DFT results

monoclinic zirconium dioxide, H–Mg complex (H(i)–Mg(Zr)), charge 0, spin 1/2, about C1 symmetry, nucleus: Zr with 7 O at 2.05 to 2.31 Å, 2.12 Å from the atom with the most spin
functional: PBEsol on HSE06 geometries
remark: this charge is never the stable one; the isotropic part lacks core polarization
Zr-91 spin-dipolar hyperfine constant A_dip (A∥ = A_iso + 2A_dip): 0.28 MHz

ordered Hf0.5Zr0.5O2 (Pc), Ta–Ga complex (Ta(Hf)–Ga(Hf)), polar orthorhombic phase, Hf and Zr in alternate (001) planes, charge -1, spin 1/2, about C1 symmetry, nucleus: Zr with 7 O at 2.08 to 2.29 Å, 3.39 Å from the atom with the most spin
functional: r2SCAN on HSE06 geometries
remark: hardly checked against measurements for such a metal; the isotropic part lacks core polarization; in a test radical the isotropic part was over 25% off the all-electron value
Zr-91 spin-dipolar hyperfine constant A_dip (A∥ = A_iso + 2A_dip): 0.73 MHz